When dissociative electron attachment to gas-phase Fe(OH)2 forming OH⁻ and Fe(OH) is calculated with CCSD(T)//ωB97X-D3(BJ) (remark: not checked against measurements; a ground state's spin is unsure), the thermochemical threshold energy at 0 K is 2.86 eV.

When the gas-phase dissociative electron attachment e⁻ + TaF5(NHMe2) → TaF4(NHMe2) + F⁻ is calculated with ωB97M-V//ωB97X-D3(BJ) (remark: not checked against measurements), the thermochemical threshold energy at 0 K is 2.95 eV.

We ran PBE0-D3(BJ)//ωB97X-D3(BJ) on the gas-phase dissociative ionization e⁻ + Rh(acac)(C4H6) → Rh(C4H6)⁺ + acac + 2 e⁻ (acac: acetylacetonato, ligand: butadiene) (remark: not checked against measurements) and found that its thermochemical threshold energy at 0 K is 10.48 eV.

We ran B2GP-PLYP-D3(BJ)//ωB97X-D3(BJ) on dissociative electron attachment to gas-phase WO(NH2) yielding O⁻ and W(NH2) (remark: not checked against measurements; a ground state's spin is unsure) and found that its thermochemical threshold energy at 0 K is 6.17 eV.

When the gas-phase dissociative ionization e⁻ + InMe2(dmae) → InMe(dmae) + CH3⁺ + 2 e⁻ (dmae: 2-dimethylaminoethoxo) is calculated with r2SCAN-D4//ωB97X-D3(BJ) (remark: not checked against measurements), the thermochemical threshold energy at 0 K is 12.61 eV.

When the gas-phase dissociative ionization e⁻ + PH2(NMe2) → PH(NMe2) + H⁺ + 2 e⁻ is calculated with ωB97M-V//ωB97X-D3(BJ) (remark: not checked against measurements), the thermochemical threshold energy at 0 K is 16.59 eV.

We ran B2GP-PLYP-D3(BJ)//ωB97X-D3(BJ) on the gas-phase dissociative electron attachment e⁻ + SiHF2I → SiHFI + F⁻ (remark: not checked against measurements) and found that its thermochemical threshold energy at 0 K is 3.25 eV.

When the gas-phase dissociative electron attachment e⁻ + V(NMe2)4 → V(NMe2)3 + NMe2⁻ is calculated with ωB97M-V//ωB97X-D3(BJ) (remark: not checked against measurements), the thermochemical threshold energy at 0 K is 2.42 eV.

We ran B2GP-PLYP-D3(BJ)//ωB97X-D3(BJ) on the polar dissociation of an isolated GeHF3 molecule to GeHF2⁺ and F⁻ by electron impact (remark: not checked against measurements) and found that its thermochemical threshold energy at 0 K is 11.07 eV.

We ran ωB97M-V//ωB97X-D3(BJ) on the process CHClBr(g) + e⁻ → CHBr(g) + Cl⁺(g) + 2e⁻ (remark: not checked against measurements; a ground state's spin is unsure) and found that its thermochemical threshold energy at 0 K is 16.64 eV.

We ran B2GP-PLYP-D3(BJ)//ωB97X-D3(BJ) on dissociative electron attachment to gas-phase IrOBr2 yielding IrBr2⁻ + O (remark: not checked against measurements; includes a large, rough spin-orbit shift) and found that its thermochemical threshold energy at 0 K is 1.52 eV.

We ran PBE0-D3(BJ)//ωB97X-D3(BJ) on dissociative electron attachment to gas-phase MnCl(CO) yielding Mn(CO)⁻ + Cl (remark: not checked against measurements) and found that its thermochemical threshold energy at 0 K is 3.92 eV.

We ran PBE0-D3(BJ)//ωB97X-D3(BJ) on the gas-phase dissociative electron attachment e⁻ + SiH(NHMe) → Si(NHMe)⁻ + H (remark: not checked against measurements; a ground state's spin is unsure) and found that its thermochemical threshold energy at 0 K is 2.92 eV.

We ran PBE0-D3(BJ)//ωB97X-D3(BJ) on e + CClBr3 → Cl + CBr3+ + 2e (dissociative ionization, gas phase) and found that its thermochemical threshold energy at 0 K is 10.62 eV.

When the gas-phase dissociative electron attachment e⁻ + SnMe3Ph → SnMe3⁻ + Ph is calculated with r2SCAN-D4//ωB97X-D3(BJ) (remark: not checked against measurements), the thermochemical threshold energy at 0 K is 1.58 eV.

We ran r2SCAN-D4//ωB97X-D3(BJ) on the gas-phase dissociative electron attachment e⁻ + SiF2(NEt2) → SiF(NEt2) + F⁻ (remark: not checked against measurements) and found that its thermochemical threshold energy at 0 K is 1.45 eV.